a-Si$_{2}$N$_{2}$O (NH$_{2}$: 1.7 nm⁻², OH: 3.4 nm⁻², NH: 3.4 nm⁻²), reaction O-H* + RuO4 → O-RuO3(OH)*, 1.18 nm² periodic slab, gas held at 10 Pa | transition-state theory on r2SCAN+rVV10 (remark: this method missed its lab check on sticking probabilities; its edge-sharing tetrahedra may be unusually reactive; one patch of a glass that a learned potential made; the slab has a lower form) | log10 of the reverse rate constant in s⁻¹ at 250 °C 10.7
bare Ru(0001) surface, reaction H2 → H* + H*, 1.01 nm² periodic slab, gas held at 10 Pa | transition-state theory on optB88-vdW//r2SCAN+rVV10 (remark: r2SCAN+rVV10 missed its lab check on barriers) | log10 of the reverse rate constant in s⁻¹ at 250 °C 8.0 | log10 of the reaction probability at 250 °C 0.0
bare C54-TiSi$_{2}$(001) slab, reaction MoO2Cl2 → MoO2Cl* + Cl* at a full inhibitor layer of pyridine (bound by pyridine → C5H4N* + H*; 3.8 per nm²), less one molecule per cell,, 1.57 nm² periodic slab, gas held at 10 Pa | transition-state theory on optB88-vdW//r2SCAN+rVV10 (remark: not checked against measurements; from a constrained structure, not a true saddle; other bonds change too; the slab has a lower form; with estimated vibrations) | log10 of the reverse rate constant in s⁻¹ at 400 °C 11.5
a-Si$_{3}$N$_{4}$ with 4.3 NH$_{2}$/nm² and 4.3 NH/nm², reaction N-H* + MoCl5 → N-MoCl4* + HCl at a full inhibitor layer of hexafluoroacetylacetone (enol) (bound by Hhfac + NH2* → C5HO2F6* + NH3; 1.7 per nm²), 1.16 nm² periodic slab, gas held at 10 Pa | transition-state theory on HSE06-D3(BJ)//r2SCAN+rVV10 (remark: not checked against measurements; its edge-sharing tetrahedra may be unusually reactive; one patch of a glass that a learned potential made; the slab has a lower form; with estimated vibrations) | log10 of the reverse rate constant in s⁻¹ at 400 °C 9.5 | log10 of the reaction probability at 400 °C -10.0
clean TiN(100) surface, reaction Ru(tmm)(CO)3 → Ru(tmm)(CO)2* + CO* (Ru(tmm)(CO)3 = tricarbonyl(trimethylenemethane)ruthenium) at a full inhibitor layer of benzenethiol (bound by PhSH → C6H5S* + ½ H2; 2.8 per nm²), less one molecule per cell,, 1.78 nm² periodic slab, gas held at 10 Pa | transition-state theory on r2SCAN+rVV10 (remark: not checked against measurements; a spectator ligand has slipped on or left its metal; an unconfirmed saddle; with estimated vibrations) | log10 of the reverse rate constant in s⁻¹ at 250 °C -1.7
bare Mo(110) surface, reaction Mo(CO)6 → Mo(CO)5* + CO* at a full inhibitor layer of benzotriazole (bound by benzotriazole → C6H5N3*; 2.0 per nm²), 1.54 nm² periodic slab, gas held at 10 Pa | transition-state theory on rev-vdW-DF2//r2SCAN+rVV10 (remark: not checked against measurements; a higher saddle may lie on the way; from a constrained structure, not a true saddle; the inhibitors move aside, over an unknown barrier; with estimated vibrations) | log10 of the reverse rate constant in s⁻¹ at 250 °C 4.8 | log10 of the gross forward rate per site in s⁻¹ at 250 °C, not corrected for the reverse reaction 4.1
dehydrated amorphous SiO$_{2}$ with 1.4 free OH groups per nm² and strained, exposed Si atoms, reaction B2H6 → B2H5* + H* (in which further bonds part too, opening one of the surface's Si-O bonds), 1.45 nm² periodic slab, gas held at 10 Pa | transition-state theory on optB88-vdW//r2SCAN+rVV10 (remark: r2SCAN+rVV10 missed its lab check on sticking probabilities; one patch of a glass that a learned potential made; other bonds change too; the slab has a lower form) | log10 of the reverse rate constant in s⁻¹ at 250 °C -3.1
hydroxylated hexagonal La$_{2}$O$_{3}$(0001) (10.0 OH/nm²), reaction HfCl4 → HfCl3* + Cl*, 1.20 nm² periodic slab, gas held at 10 Pa | transition-state theory on r2SCAN+rVV10 (remark: this method missed its lab check on sticking probabilities; other bonds change too; the slab has a lower form; the surface has many forms, and lower ones may exist) | log10 of the reverse rate constant in s⁻¹ at 250 °C 3.0
bare Cu(111) surface, reaction HfCl4 → HfCl3* + Cl* at a full inhibitor layer of ethanol (bound by EtOH → C2H5O* + ½ H2; 4.7 per nm²), less one molecule per cell,, 1.48 nm² periodic slab, gas held at 10 Pa | transition-state theory on optB88-vdW//r2SCAN+rVV10 (remark: not checked against measurements; the inhibitors move aside, over an unknown barrier; with estimated vibrations) | log10 of the reverse rate constant in s⁻¹ at 250 °C 11.7
bare Co(0001) surface, reaction Ru(tmm)(CO)3 → C7H5O3Ru* + H* (by C-H scission; Ru(tmm)(CO)3 = tricarbonyl(trimethylenemethane)ruthenium) at a full inhibitor layer of (dimethylamino)trimethylsilane (bound by SiMe3(NMe2) → SiC5H14N* + ½ H2; 2.0 per nm²), less one molecule per cell,, 1.47 nm² periodic slab, gas held at 10 Pa | transition-state theory on r2SCAN+rVV10 (remark: not checked against measurements; an unconfirmed saddle; no path to this product was searched; with estimated vibrations) | log10 of the reverse rate constant in s⁻¹ at 250 °C 8.7
bare W(110), reaction Si2Cl6 → Si(SiCl3)Cl2* + Cl* at a full inhibitor layer of (dimethylamino)trimethylsilane (bound by SiMe3(NMe2) → SiC5H14N* + ½ H2; 2.0 per nm²), 1.48 nm² cell, gas at 10 Pa | transition-state theory on r2SCAN+rVV10 (remark: not checked against measurements; from a constrained structure, not a true saddle; other bonds change too; the inhibitors move aside, over an unknown barrier; the top may be a constrained point on the way into the layer; with estimated vibrations) | log10 of the reverse rate constant in s⁻¹ at 400 °C -18.9
amorphous Al$_{2}$O$_{3}$ with 7.2 OH/nm², reaction O-H* + Mo(NMe2)4 → O-Mo(NMe2)3* + HNMe2 (Mo(NMe2)4 = tetrakis(dimethylamido)molybdenum) at a full inhibitor layer of bis(dimethylamino)dimethylsilane (bound by SiMe2(NMe2)2 + H* → SiC4H12N* + C2H7N; 1.8 per nm²), less one molecule per cell,, 1.11 nm² periodic slab, gas held at 10 Pa | transition-state theory on optB88-vdW//r2SCAN+rVV10 (remark: not checked against measurements; an unconfirmed saddle; one patch of a glass that a learned potential made; the slab has a lower form; with estimated vibrations) | log10 of the reverse rate constant in s⁻¹ at 250 °C 7.6 | log10 of the reaction probability at 250 °C -1.1
OH-covered Cu$_{2}$O(100) (5.6 bridging OH per nm²), a model for native Cu oxide, reaction O-H* + MoF6 → O-MoF5* + HF, 1.43 nm² periodic slab, gas held at 10 Pa | transition-state theory on r2SCAN+rVV10 (remark: this method missed its lab check on sticking probabilities; a spin crossing wasn't calculated) | log10 of the reverse rate constant in s⁻¹ at 250 °C 2.0 | log10 of the reaction probability at 250 °C 0.0
amorphous HfO$_{2}$ with 6.7 OH/nm², reaction O-H* + Hf(OtBu)4 → O-Hf(OtBu)3* + tBuOH (Hf(OtBu)4 = tetrakis(tert-butoxo)hafnium) at a full inhibitor layer of aniline (bound by aniline + OH* → C6H6N* + H2O; 4.2 per nm²), 1.19 nm² periodic slab, gas held at 10 Pa | transition-state theory on optB88-vdW//r2SCAN+rVV10 (remark: not checked against measurements; a surface atom is drawn up, over an unknown barrier; an unconfirmed saddle; one patch of a glass that a learned potential made; with estimated vibrations) | log10 of the reverse rate constant in s⁻¹ at 250 °C 10.4 | log10 of the reaction probability at 250 °C -20.4
hydroxylated m-ZrO$_{2}$($\bar{1}$11) with 4.5 bridging OH/nm², reaction O-H* + SiMe3(NMe2) → O-SiMe3* + HNMe2 (SiMe3(NMe2) = (dimethylamino)trimethylsilane), 1.33 nm² periodic slab, gas held at 10 Pa | transition-state theory on optB88-vdW//r2SCAN+rVV10 (remark: r2SCAN+rVV10 missed its lab check on sticking probabilities) | log10 of the reverse rate constant in s⁻¹ at 250 °C -1.5 | log10 of the reaction probability at 250 °C -5.0
bare Pt(111) surface, reaction Mo(cht)(CO)3 → C10H7MoO3* + H* (by C-H scission; Mo(cht)(CO)3 = tricarbonyl(cycloheptatriene)molybdenum), 1.07 nm² periodic slab, gas held at 10 Pa | transition-state theory on optB88-vdW//r2SCAN+rVV10 (remark: r2SCAN+rVV10 missed its lab check on sticking probabilities; a lower, reacted state exists; crowded by its periodic images; its electronic state is in doubt) | log10 of the reverse rate constant in s⁻¹ at 250 °C 7.1 | log10 of the reaction probability at 250 °C 0.0